{"compound": "Pt_5 on clean monoclinic HfO2(-111)", "system": "lowest-lying isomer found, unreacted with the support", "method": "PBEsol", "remark": "the same calculation in r2SCAN+rVV10 missed its lab check", "energy per atom relative to the bulk metal [eV]": 1.68, "energy to split into adsorbed clusters of 3 and 2 atoms [eV]": 2.23}
{"compound": "6-atom W nanocluster on the CH3-capped Si(111) surface, one CH3 per top Si atom", "system": "lowest-lying isomer found, unreacted with the support", "method": "r²SCAN+rVV10", "remark": "this method missed its lab check", "energy per atom relative to the bulk metal [eV]": 3.91, "binding energy per atom against free atoms (positive if bound) [eV]": 4.45}
{"compound": "2-atom Ta nucleus on a substrate-free MoS2 monolayer with one S vacancy for every 16 top S sites", "system": "lowest-lying isomer found, unreacted with the support", "method": "rev-vdW-DF2", "remark": "the same calculation in r2SCAN+rVV10 missed its lab check; rests on an intact structure that is metastable against reacting with the surface; the program warned about an electronic state; the flat form isn't level", "energy per atom relative to the bulk metal [eV]": 2.47, "binding energy per atom against free atoms (positive if bound) [eV]": 5.79}
{"compound": "3-atom Pd cluster on the Cu(111) surface", "system": "lowest-lying isomer found, unreacted with the support", "method": "r²SCAN+rVV10", "remark": "this method missed its lab check; this method wrongly makes the bulk metal magnetic", "energy per atom relative to the bulk metal [eV]": 0.59}
{"compound": "a 6-atom Rh cluster on bare RuO2(110)", "system": "lowest form found, unreacted with the surface", "method": "PBEsol", "remark": "the same calculation in r2SCAN+rVV10 missed its lab check; the slab's magnetism may be an artefact", "energy per atom relative to the bulk metal [eV]": 1.49, "binding energy per atom against free atoms (positive if bound) [eV]": 5.18, "energy to split into adsorbed clusters of 4 and 2 atoms [eV]": 1.59, "energy to split into adsorbed clusters of 3 and 3 atoms [eV]": 2.34}
{"compound": "Cu_4 cluster on the clean Ti-terminated TiN(111) surface", "system": "lowest-lying isomer found, unreacted with the support", "method": "PBEsol", "remark": "the same calculation in r2SCAN+rVV10 missed its lab check; the slab's magnetism may be an artefact", "energy per atom relative to the bulk metal [eV]": 0.00, "binding energy per atom against free atoms (positive if bound) [eV]": 4.08, "energy to split into adsorbed clusters of 2 and 2 atoms [eV]": 0.48}
{"compound": "Ru_4 cluster on α-cristobalite SiO2(101) (4.9 NH2/nm²)", "system": "lowest-lying isomer found, unreacted with the support", "method": "rev-vdW-DF2", "remark": "the same calculation in r2SCAN+rVV10 missed its lab check; may include a change of the surface itself; the surface is metastable, as it has a lower form; the flat form isn't level", "energy per atom relative to the bulk metal [eV]": 3.38, "binding energy per atom against free atoms (positive if bound) [eV]": 3.78, "energy to split into adsorbed clusters of 2 and 2 atoms [eV]": 3.19}
{"compound": "a 4-atom Pd cluster on Ru(0001), with a quarter layer of O in hcp hollows (2×2)", "system": "lowest form found, unreacted with the surface", "method": "r²SCAN+rVV10", "remark": "this method missed its lab check; a larger cell may hold a lower, longer shape; rests on an intact structure that is metastable against reacting with the surface; the slab's magnetism may be an artefact; this method wrongly makes the bulk metal magnetic", "energy per atom relative to the bulk metal [eV]": 0.56}
{"compound": "cluster of 4 Co atoms on a MoSe2 monolayer", "system": "lowest-lying isomer found, unreacted with the support", "method": "r²SCAN+rVV10", "remark": "this method missed its lab check; rests on an intact structure that is metastable against reacting with the surface; the reference is hcp Co, though this method puts fcc lower", "energy per atom relative to the bulk metal [eV]": 2.26}
{"compound": "2-atom Ru cluster on hydroxylated α-Al2O3(0001), with 15.3 bridging OH per nm²", "system": "lowest-lying isomer found, unreacted with the support", "method": "PBEsol", "remark": "the same calculation in r2SCAN+rVV10 missed its lab check", "energy per atom relative to the bulk metal [eV]": 4.77, "binding energy per atom against free atoms (positive if bound) [eV]": 2.99}
{"compound": "4-atom Pd cluster on the Mo(110) surface", "system": "lowest-lying isomer found, unreacted with the support", "method": "RPBE", "remark": "the same calculation in r2SCAN+rVV10 missed its lab check; this method wrongly makes the bulk metal magnetic", "energy per atom relative to the bulk metal [eV]": -0.72}
{"compound": "Mo_5 on ML 1T-PtSe2", "system": "lowest-lying isomer found, unreacted with the support", "method": "PBEsol", "remark": "the same calculation in r2SCAN+rVV10 missed its lab check; rests on an intact structure that is metastable against reacting with the surface", "energy per atom relative to the bulk metal [eV]": 2.68, "binding energy per atom against free atoms (positive if bound) [eV]": 4.44, "energy to split into adsorbed clusters of 3 and 2 atoms [eV]": 3.28}
{"compound": "a 2-atom Rh cluster on bare Ge(100), with buckled dimers (p(2×2))", "system": "lowest form found, including any reaction with the surface", "method": "rev-vdW-DF2", "remark": "the same calculation in r2SCAN+rVV10 missed its lab check; may include a change of the surface itself; an atom lies within the surface; it reacts with the surface, and a lower structure may well be missing", "energy per atom relative to the bulk metal [eV]": 0.17, "binding energy per atom against free atoms (positive if bound) [eV]": 5.94}